Task: estimate the PBE result for monoclinic HfZr2TiTe8 (P2/m) (remark: doubtful: the average over energy may be far from the value at the Fermi level itself, and can even change the other way).
Answer: density of states N(E) averaged over approximately E_F ± 0.4 eV 0.362 states/eV per atom

Q: What does MACE-MPA-0 (machine-learned potential) give for cubic AgSe (F-43m)?
A: The E_f is 0.07 eV per atom.

Q: What does LDA give for the (001) surface of Na4ZnCdS4 (I222) (21.8 Å film)?
A: The CBM depth below vacuum is 3.10 eV.

Task: estimate the PET-MAD-S 1.6 (machine-learned potential) result for a Zn atom occupying a Cu lattice site (Zn_Cu) in cubic ZrCu2Cd (Fm-3m) (1 out of 16).
Answer: substitution energy E_sub -0.16 eV

Q: What does PBEsol give for a (11-20) slab of trigonal GeSi4C (P3m1) (film 5.5 angstroms in thickness)?
A: The workfunction is 4.85 eV.

Task: estimate the PBEsol result for a (100) slab of orthorhombic Ga2AlSb3 (Imm2) (film 8.7 angstroms in thickness).
Answer: average nearest-neighbor distance 2.646 angstrom, height difference between the highest and lowest nuclei in the film 7.156 angstrom and closest atom–atom distance 2.629 angstrom

Task: estimate the r2SCAN result for the (110) surface of WMoSi4 (P4/mmm) (9.0 Å film).
Answer: workfunction 4.23 eV

Q: What does HSE06@PBE give for LiNbO3-type lithium tantalate?
A: The calculated E_gap is 5.59 eV.
Measurements on LiTaO3 (R3c) find a band gap of 4.7 eV.

Q: What does PBE+D3(BJ) give for a sheet of 1T-tantalum disulfide (4-layer-thick film)?
A: The density of states N(E) averaged over approximately E_F ± 0.2 eV is 0.475 states/eV per atom.

Task: estimate the r2SCAN result for the (11-20) surface of TiTaCN (R3m) (7.7 Å film).
Answer: workfunction 3.50 eV

Q: What does PBE0 give for a neutral P vacancy (V_P) (site 1 of 2) in trigonal Al3P2As (P3m1) (24-atom simulation cell) (remark: doubtful)?
A: The calculated maximum bandgap in the neighbourhood of the Fermi energy is 0.674 eV, the total spin magnetic moment of the cell is 0.500 μB and the highest spin moment of any atom is 0.037 μB.

Task: estimate the PBEsol result for triclinic TiGeSi2N4O2 (P1) (remark: doubtful).
Answer: direction-averaged hole mass m_h (harmonic mean) 1.772 mₑ